DFT results

Nb4 S1 Te5 [Cm] / DFT (PBEsol) (remark: doubtful: the cell and its end members may not have kept one structure) / E<sub>mix</sub> (ref. Nb<sub>2</sub>Te<sub>3</sub> and Nb<sub>2</sub>S<sub>3</sub>, both C2/m): 48.2 meV atom⁻¹